Computed values

| Crystal | Space group | System | Theory | Remark | Result |
|---|---|---|---|---|---|
| additional H atom in a-Ti60Ni40 | - | one simulation cell, energetically preferred site, four Ti atoms at 1.89, 1.90, 1.90 and 1.94 Å, ZPE neglected | r2SCAN meta-GGA | this method missed its lab check on diffusion barriers; a learned potential made the glass | energy of solution per solute atom at the most favorable site with respect to gas-phase H2 -0.83 eV |
| Os_W in free-standing monolayer 2H-WS2 | - | - | rev-vdW-DF2 | - | favored charge state with the Fermi energy at the gap centre 0.00 e |
| lone Mo atom on free-standing graphene with a single C vacancy, strained by +4% biaxially | - | - | RPBE on r2SCAN+rVV10 geometries | the same calculation in r2SCAN+rVV10 missed its lab check | adsorption energy at the most stable site, relative to the isolated atom (positive = bound) 7.60 eV; saddle-point energy for permeation relative to the free atom -4.57 eV; energy at the most stable site relative to an adatom on the pristine sheet -7.62 eV; transition-state energy for passing through the sheet, relative to an adatom on the pristine sheet -4.59 eV |
| single gas-phase pair of neutral N and Hg atoms | - | most stable electronic state found | scalar-relativistic r2SCAN | - | highest occupied one-electron energy level at an internuclear separation of 0.5 Å -5.78 eV; highest occupied one-electron energy level at an internuclear separation of 0.6 Å -5.13 eV; highest occupied one-electron energy level at an internuclear separation of 0.7 Å -4.96 eV; highest occupied one-electron energy level at an internuclear separation of 0.8 Å -4.91 eV; highest occupied one-electron energy level at an internuclear separation of 0.9 Å -4.91 eV; highest occupied one-electron energy level at an internuclear separation of 1 Å -4.95 eV |
| Si(110) with hydrogen termination | - | neutral In atom on Si's site, calculated in a cell of 1.25 square nanometers | r2SCAN+rVV10 | its k-points omit Γ, so the gap may be too wide | highest occupied level of the slab (with In in the top atomic layer, without that site's H, relative to vacuum) -4.91 eV; lowest unoccupied level of the slab (with In in the top atomic layer, without that site's H, relative to vacuum) -3.47 eV |
| (0001) face of beta-Si3N4 bearing 6.0 NH2 and 6.0 NH species per square nanometre | - | C atom (in C2H11AlHfN3; bonded to 3 H and Al; C-Al 1.97 Å) of the adsorbed product of the step Hf-N-H* + AlMe3 → Hf-N-AlMe2* + CH4 (earlier: HfCl4 binds at N-H and loses Cl as HCl, then NH3 replaces the grafted group's Cl with NH2, releasing HCl (three times)), at a coverage of 0.67/nm² | HSE06 ΔSCF on r2SCAN+rVV10 geometries | not checked against measurements; the product may have lower forms | C 1s photoelectron binding-energy shift ΔEb, taking C bonded to 3 H and Al in gaseous (CH3)3Al as zero -2.64 eV |
| gaseous HgCl2 | - | from the crystal with space group Pnma, 4 formula units per primitive cell | rev-vdW-DF2 | - | dipole moment μ 0.00 D; lowest harmonic vibrational frequency 96 cm^-1; Hg-Cl bond length (avg.) 2.280 Å |
| phenol adsorbed on a free monolayer of MoS2 | - | molecular adsorption, coverage 0.72 nm⁻² | ωB97M-V//r2SCAN+rVV10 | not checked against measurements | adsorption energy E_ads (negative = exothermic) -0.70 eV |
| ZnO | P6_3mc, #186 | Br replacing O at the I1 fault, (0001) plane,, net charge +1 e | HSE06 on r2SCAN geometries | not checked against measurements | dopant segregation energy at the site closest to the fault plane, taken from the side of the polar fault with the lower dopant energy, negative values meaning segregation is favored -0.011 eV; minimum segregation energy over sites near the planar fault, for the side of the polar fault on which the defect has the lower energy, negative if bound to the fault -0.046 eV |
| Zn interstitial in hydrogenated amorphous silicon carbonitride (a-SiCN:H, 21 at.% H) | - | EF = Eg/2 above the VBM | r2SCAN+rVV10 on r2SCAN geometries | not checked against measurements; the glass is a bond-switching model; no lower charge was tried; the guest binds to a flaw of the glass in some cells | ground-state charge state 0.00 e |
| O-precovered Mo(110) (10.7 O per nm²) with adsorbed (CH3)3CN | - | 1.12 nm² of surface per periodic cell | rev-vdW-DF2 | the layer has a lower arrangement that the search missed | shortest interfacial N–Mo bond, adsorbate N to surface Mo 2.09 Å; r(C–C) within the adsorbate 1.53 Å; intra-adsorbate C–N bond length 1.53 Å |
| clean alpha-Al2O3 (0001) | - | ordered monolayer of the sulfonic acid C8H18O3S (R-SO3H → RSO3* + H*, R = octyl, H* on a surface anion) | BEEF-vdW on rev-vdW-DF2 geometries | this kind of calculation missed its lab check | surface density that minimises the energy per adsorbed molecule (2.56, 3.41 and 5.11 compared) 2.56 molecules/nm² |
| InGaZnO4 (amorphous, low density, 4.75 g/cm³) | - | O atom (bonded to 2 In and 1 Ga; 3.16 Å from the defect) at an O vacancy (charge +2; the missing O was bonded to 1 In, 1 Ga and 1 Zn; nearest metals Zn at 1.9 Å, In at 2.2 Å, Ga at 2.5 Å, Ga at 3.2 Å and Ga at 3.3 Å) | r2SCAN meta-GGA | not checked against measurements; a learned potential made the glass; without the cell's charged background, about 0.2 eV higher per unit of positive charge; with the core hole its sign may differ | initial-state contribution to the O 1s binding energy shift from the average over O atoms in the defect-free film 0.06 eV; initial-state ΔBE(O 1s) vs. the same atom without the defect 0.38 eV |
| pyridine adsorbed on dried amorphous SiO2, with strained, exposed Si and 1.4 free OH per nm² | - | coverage 0.69 per nm², intact | CCSD(T)-corrected RPA+rSE//r2SCAN+rVV10 | this method missed its lab check; one small patch, and a learned potential made the glass; the surface is metastable, as it has a lower form | adsorption energy E_ads (negative = exothermic) -1.83 eV |
| argutite (GeO2) | - | C_i | HSE06 hybrid DFT | - | d_min(C–O), q = +4 1.28 Å; d_min(C–O), q = +2 1.41 Å; d_min(C–O), q = 0 1.21 Å |
| the gas-phase reaction CrF → Cr + F | - | - | CCSD(T)//PBE0-D3(BJ) | a large T1 diagnostic | BDE_298 485.6 kJ/mol |
| hydrogen-passivated silicon (001) 2×1 surface having SB steps without rebonded edge atoms | - | reaction Ge2H6(g) + H* → GeH3* + GeH4(g) (exchange with a surface group; the molecule's Ge atom gives one of its own H atoms to the leaving group, and takes the surface's) at a surface Si atom at a step's edge, cell cross-section 4.73 nm² parallel to the surface | HSE06-D3(BJ)//r2SCAN+rVV10 | not checked against measurements | energy of adsorption before reaction, with negative values for bound states -0.47 eV; reaction energy ΔE, separated reactants → separated products -0.13 eV; E_rxn with the gaseous product still adsorbed, relative to the separated reactants -0.43 eV; E_des of the gaseous product 0.30 eV |
| aq. HO2⁻ oxidation of SiF3-SnH3 (Si-Sn bond, cluster model for SiGeSn) | - | stepwise oxidative pathway, 1 M etchant, 3 added explicit waters | PBE0-D3(BJ)/SMD//B3LYP-D4 | this method missed its lab check; B3LYP-D4 and ωB97M-V disagree, so the saddle may be misplaced | overall free-energy barrier ΔG‡ (25 °C, largest climb from the reactants or any earlier minimum, even an off-pathway one) 43.4 kJ/mol; log10 k (Eyring, per bond, k in s⁻¹, 25 °C, 1 M etchant) 5.2 |
| MoBr* dissociation to Mo* and Br* on the Si-terminated Mo5Si3(110) surface | - | - | optB88-vdW//rev-vdW-DF2 | the same calculation in rev-vdW-DF2 missed its lab check; the barrier may be too low, as DFT didn't follow the whole path | Ea from the adsorbed reactant 1.32 eV |
| gaseous GaMe2(tBu) | - | name: (tert-butyl)dimethylgallium | PBE0-D3(BJ)//ωB97X-D3(BJ) | - | vertical ionization energy 8.23 eV |
| Sn interstitial in a-TaN | - | relaxed from the largest voids, site-averaged | r2SCAN meta-GGA | not checked against measurements; a learned potential made the glass; the glass settled further at some sites | E_sol (ref. bulk Sn) 1.92 eV |
| formation of the GeClI2⁺/I⁻ ion pair in electron collisions with free GeClI3 molecules | - | - | ωB97M-V//ωB97X-D3(BJ) | not checked against measurements | thermochemical reaction threshold ΔE(0 K) 7.21 eV |
| an N vacancy near the interface of Si3N4 on the polar faces of GaN | - | 5.5 Å into the amorphous Si3N4 from interface 1, the Ga face, (0001), of GaN against Si3N4, at a site bonded to 3 Si | HISS | one site in one model; includes a wider rearrangement of the stack; the defect moves or rebonds away from this site; not converged with the cell's size; the same calculation in HSE06 missed its lab check | thermodynamic charge-state transition energy (+1/-1) from the valence band top of GaN 2.74 eV |
| Pd2Si | P-62m | Si vacancy, the 2c Si site | RPBE + dilute-defect thermodynamics | not checked against measurements; the crystal distorts easily, so it may depend on the cell; a host atom left its site as it relaxed; may depend on the cell's size | low-temperature effective formation energy at exact stoichiometry 1.14 eV |
| decomposition of adsorbed Al(CH3CH(CH2)CH3)3F to adsorbed Al(CH3CH(CH2)CH3)2F and adsorbed CH3CH(CH2)CH3 on Al3Ti(110) with Al termination | - | - | r2SCAN+rVV10//rev-vdW-DF2 | the same calculation in rev-vdW-DF2 missed its lab check; an earlier saddle may be higher; only an estimate, as no saddle converged | Ea from the adsorbed reactant 0.50 eV |
| reaction NH3* + O* → NH2* + OH* on the Ni/Si-terminated NiSi(111) surface | - | - | harmonic transition-state theory on optB88-vdW//rev-vdW-DF2 | the same calculation in rev-vdW-DF2 missed its lab check on barriers | log10 of the forward rate coefficient in s⁻¹ per surface site at 200 °C, for unit coverages of the reactants 6.9; log10 of the forward rate coefficient in s⁻¹ per surface site at 300 °C, for unit coverages of the reactants 7.8; log10 of the forward rate coefficient in s⁻¹ per surface site at 400 °C, for unit coverages of the reactants 8.4; log10 of the reverse reaction rate per site in s⁻¹ at unit coverages and 300 °C 5.8 |
| a Ga dangling bond (backed by three N) with Ge in place of the Ga near the interface of SiO2 on the polar faces of GaN | - | 0.7 Å into the GaN from interface 1, the Ga face, (0001), of GaN against SiO2 | TASK | one site in one model; the same calculation in HSE06 missed its lab check | thermodynamic charge-state transition energy (+2/+1) from the valence band top of GaN 0.62 eV; thermodynamic charge-state transition energy (+1/0) from the valence band top of GaN 1.40 eV |
| a shorted capacitor of tetragonal (P4mm) PbTiO3 (001) between Ni-ended NiAl(001) electrodes | - | 17 cation planes thick, ending in PbO, CsCl-type NiAl strained to fit the film, abrupt single-domain model | PBEsol with a finer k-mesh on r2SCAN+rVV10 geometries | the same calculation in r2SCAN+rVV10 missed its lab check; a band edge may be pinned at the Fermi level; includes any change in the interface's bonding | ΔΦB for electrons (P away from electrode − P toward electrode) 0.61 eV |
| gas-phase reaction Al(iPr-amd)I2 → AlHI2 + CH3CH(CH3)NC(CH3)NC(CH3)CH3 | - | iPr-amd: N,N'-diisopropylacetamidinate | transition-state theory on r2SCAN-D4//PBE0-D3(BJ) with Lindemann falloff | the same calculation in ωB97M-V missed its lab check on main-group rates; the saddle lies below the separated products; a bond opens before this saddle, over an unknown barrier | log10 of the upper limit to the rate constant in s⁻¹ at 300 °C in 100 Pa of N2 -7.7 |
| Σ3 (112)[1-10] symmetric tilt CSL boundary in CsCl-type NiAl with Ni substituted by Ti | - | solute coverage of one atom per 0.80 nm² | r2SCAN meta-GGA | not checked against measurements | segregation energy at the most stable site, relative to a substitutional site in bulk NiAl (negative = favorable segregation) -0.67 eV |
| monoclinic HfO2 | P21/c | Nb on Hf's site next to a vacancy of O, on the O site with 4 Hf neighbours at a mean 2.20 Å, net spin 0 μB at charge +1 and 1 μB at charge 0 | r2SCAN meta-GGA | such values missed their lab check | E_rel (q = +1, from the q = 0 geometry) 0.80 eV; Huang–Rhys S of the final charge state +1 after a vertical transition at the geometry of charge state 0 17; effective phonon energy at charge +1, +1/0 configuration coordinate 37 meV; E_rel (q = 0, from the q = +1 geometry) 0.78 eV; Huang–Rhys S of the final charge state 0 after a vertical transition at the geometry of charge state +1 17; effective phonon energy at charge 0, +1/0 configuration coordinate 35 meV |
| gaseous ZnEtI | - | name: ethyliodozinc | CCSD(T)//ωB97X-D3(BJ) | not checked against measurements; probably a little low, as the bonds to iodine come out too short | vertical detachment energy (VDE) of the anion 1.39 eV |